crystal; space group; system; theory; surface energy γ [J/m^2]
Sr2Cu2CoO2S2; I4/mmm; (103) surface, half a layer of OS2 termination above Cu; DFT (r2SCAN); 0.83